optB86b-vdW gives (HF)4(NF3) in P1 a heat of formation of -1.25 eV atom⁻¹. GGA-PBEsol gives ZrNbAlC in P-6m2 a phonon-limited electrical resistivity at 300 K in the lowest-resistivity direction of 32.28 micro-ohm cm, a ρ_max/ρ_min over crystal directions of 1.68, a phonon-limited electrical resistivity at 77 K from the Ziman formula of 4.28 micro-ohm cm, a temperature coefficient of the phonon-limited resistivity at 300 K of 0.40 % per K, an electron mean free time in the Drude model at 300 K of 13.2 fs and a PBEsol plasma energy of 3.16 eV. r²SCAN predicts that beta-ditantalum hydride in C222 has a heat of formation of -0.19 eV atom⁻¹. Experimentally, Ta2H (phase not stated) has a formation enthalpy of -32.6 kJ/mol (single crystal, 298 K). r²SCAN+rVV10 predicts that K2HgO2 in I4/mmm has a low-frequency dielectric constant of 5.8. HSE gives TlIF4 in I4/mcm a cell volume per atom of 22.2 Å^3/atom. r²SCAN+rVV10 gives BiCl2F in P21/m a density of 5.91 g/cm^3, an energy relative to competing phases of 3 meV/atom and an atomization energy per atom of 3.21 eV atom⁻¹. HSE gives Cs2ScGaCl6 in Fm-3m a calculated Eg^dir of 3.82 eV. anisotropic Eliashberg theory in PBEsol predicts that Ti2AlSb3 in P-4m2 has a critical temperature within the anisotropic Migdal–Eliashberg formalism of 0.0 K. r²SCAN predicts that NaAsP2S6 in R3 has a calculated energy band gap of 1.85 eV. r²SCAN gives Li3Cu2Al in P-3m1 a density of 3.54 g/cm^3, an energy relative to competing phases of 22 meV/atom, an atomization energy per atom of 2.80 eV atom⁻¹ and a N(EF) of 0.33 per eV per atom. r²SCAN+U predicts that Na2LiVF6 in C2/m (remark: the magnetic order is undecided) has a net magnetic moment μ of 0.20 μB per atom. r²SCAN predicts that CaCd2Sb2 in P-3m1 has a high-frequency dielectric constant used as input to AMSET of 13.3, a hole deformation potential of 2.2 eV, a POP share of the total hole scattering rate at 600 K (pure crystal) of 92 % and a hole conductivity σp from AMSET (10¹⁹ holes/cm³, 600 K) of 159 S/cm.